{"compound": "beryllium diphosphide (BeP2)", "space_group": "#14", "system": "at 2.5 GPa", "method": "DFT-PBEsol", "hole mass (harmonic mean over directions) [m_e]": 0.401}
{"compound": "In4GeP2Te", "space_group": "#121", "method": "DFT-r2SCAN", "hole mass (harmonic mean over directions) [m_e]": 0.074, "shear modulus (Hill average) [GPa]": 26.55, "Young's modulus (Hill average) [GPa]": 68.44, "elastic constant C11 [GPa]": 77.16, "elastic constant C12 [GPa]": 43.07}
{"compound": "C4H10N2O4", "space_group": "#14", "method": "DFT (LDA)", "remark": "doubtful", "hole mass (harmonic mean over directions) [m_e]": 3.058}
{"compound": "yttrium palladium zinc oxide (Y2PdZnO6)", "space_group": "#148", "method": "DFT-r2SCAN", "hole mass (harmonic mean over directions) [m_e]": 1.739}
{"compound": "Bi2Sb2STe5", "space_group": "R3m", "system": "+2% uniaxial strain along [11-20], other dimensions held", "method": "rev-vdW-DF2", "remark": "doubtful: the gap is so narrow that the bands may be inverted", "hole mass (harmonic mean over directions) [m_e]": 0.206}
{"compound": "beta-oxygen", "space_group": "#166", "system": "+2% biaxial strain in the (0001) plane", "method": "TM", "remark": "doubtful", "hole mass (harmonic mean over directions) [m_e]": 4.875}
{"compound": "GeBi2Te4", "space_group": "R-3m", "system": "+2% biaxial strain in the (10-10) plane, other dimensions held", "method": "TASK", "hole mass (harmonic mean over directions) [m_e]": 0.358}
{"compound": "zinc-blende magnesium selenide", "system": "+2.25% shear strain between [001] and [110]", "method": "mBEEF", "hole mass (harmonic mean over directions) [m_e]": 0.630, "energy relative to the unstrained cell [meV/atom]": 1.208, "shear stress [GPa]": 0.658}
{"compound": "ordered In0.6Al0.4P0.6As0.4", "space_group": "#160", "system": "-2.4% biaxial strain in the (0001) plane", "method": "N12", "hole mass (harmonic mean over directions) [m_e]": 0.203}
{"compound": "ordered Ge1.5Si1.5N4", "space_group": "#146", "system": "+1.5% uniaxial strain along [0001]", "method": "DFT-PBEsol", "remark": "doubtful", "hole mass (harmonic mean over directions) [m_e]": 1.321}
{"compound": "SnSiSSe3", "space_group": "P21/m", "method": "DFT (LDA)", "hole mass (harmonic mean over directions) [m_e]": 0.411}
{"compound": "SiCl3", "space_group": "#148", "system": "-0.8% biaxial strain in the (0001) plane", "method": "HLE17", "remark": "doubtful", "hole mass (harmonic mean over directions) [m_e]": 3.320}